Calculated properties

[r²SCAN+rVV10] sulvanite-type Cu3TaTe4(111) slab (remark: may be polar): specific surface energy = 0.76 J m⁻²
[r²SCAN] hexagonal Zr3Cu4Si2(11-21) slab (P-62m): specific surface energy = 1.95 J m⁻²
[r²SCAN+D4] rhombohedral As4Se3 (R-3m): shear modulus = 23 GPa, E = 57 GPa
[r²SCAN] hexagonal Lu2Ni3Si(10-12) slab (P6_3/mmc), treated as non-magnetic: electron work function = 2.98 eV
[r²SCAN] orthorhombic Cu2GeTe3 (Imm2): density = 6.01 g cm⁻³, signed distance to the hull of all other phases (positive above) = 12 meV atom⁻¹, cohesive energy per atom = 3.20 eV atom⁻¹, total DOS at the Fermi energy = 0.16 per eV per atom [experiment: Cu2GeTe3 (ZnS type): density 6.11 g/cm³ (X-ray)]
[HSE] monoclinic GaGeO3 (P2_1/c): computed E_gap = 3.81 eV
[r²SCAN] A15 Mo3Sn(100) slab: specific surface energy = 2.09 J m⁻²
[derived from HSE06, and from the study of doping limits (r²SCAN, against HSE06's band edges)] BaSi7P10 (P1): separation of the n-type and p-type Fermi-level pinning energies = 1.92 eV
[rev-vdW-DF2] orthorhombic ScTeI (Pmmn): formation energy per atom = -1.25 eV atom⁻¹
[r²SCAN, harmonic] rhombohedral HfTa3C4 (R-3m): min ω_opt(Γ) (r2SCAN, < 0 if imaginary) = 98 1/cm, r2SCAN frequency of the highest-lying Γ phonon before the LO-TO correction = 695 1/cm, lowest phonon frequency at cell-doubling wave vectors from r2SCAN (negative values denote imaginary modes) = 62 1/cm, most negative vibrational frequency with the r2SCAN meta-GGA (0 if all frequencies are real) = 0 1/cm, phonon cutoff frequency from r2SCAN = 695 1/cm, mode-averaged phonon frequency ω_avg from the r2SCAN meta-GGA = 370 1/cm
[r²SCAN] tetragonal La2Bi (I4/mmm): atomic volume = 34.5 Å³ per atom
[r²SCAN] monoclinic Ca2V2O7 (P2_1/c): B0 = 75 GPa
[r²SCAN+rVV10] Mo2SeS3 (P3m1), (0001) surface (remark: edges about 0.4 eV higher on a face of like energy): electron affinity (semilocal DFT) = 4.63 eV, semilocal ionization energy = 5.34 eV
[r²SCAN] cubic NbV2(100) slab (Fd-3m): electron work function = 3.85 eV
[r²SCAN] orthorhombic K2PbIn2O6 (Cmcm): density = 5.74 g cm⁻³, signed distance to the hull of all other phases (positive above) = -10 meV atom⁻¹, cohesive energy per atom = 4.02 eV atom⁻¹
[HSE06 with spin-orbit coupling] In4SnSe8 (R3m): computed E_gap = 0.40 eV
[HSE] monoclinic CsGaP (C2/m): computed minimum vertical gap between the valence and conduction bands = 1.36 eV, bandgap calculated with spin–orbit coupling (SOC) = 0.91 eV
[r²SCAN] PaHfTc2 (Fm-3m): density = 13.43 g cm⁻³, signed distance to the hull of all other phases (positive above) = 78 meV atom⁻¹, cohesive energy per atom = 6.70 eV atom⁻¹, total DOS at the Fermi energy = 0.63 per eV per atom
[r²SCAN] rhombohedral CaGa (R-3m) (remark: the magnetic order is undecided): maximum on-site magnetic moment = 0.01 Bohr magnetons, volume magnetization μ0M = 0.01 T, abs(P(EF)) = 17 %
[r²SCAN] orthorhombic Cu6Al5(112) slab (Cmmm): electron work function = 4.46 eV
[optB86b-vdW] tetragonal Cu4ZrTe4 (I-42m): atomic volume = 24.7 Å³ per atom
[r²SCAN] Cu16Zn8Sn7ReS32 (I-4) (remark: the magnetic order is undecided): net spin moment = 0.02 Bohr magnetons per atom
[r²SCAN] monoclinic Ag2MgSiS4(101) slab (Pc): specific surface energy = 0.48 J m⁻²
[band alignment in G0W0 (on r²SCAN's bands)] tetragonal RaCa3Ti4O12(100) slab (I4mm) (remark: from the mean of two faces 2.6 eV apart; about 1.2 eV more on a face of like energy; a learned potential puts a cut that couldn't be used 0.12 J/m² lower): G0W0 ionization potential of the most stable surface = 6.00 eV, E_vac − E_CBM (G_0W_0) = 1.80 eV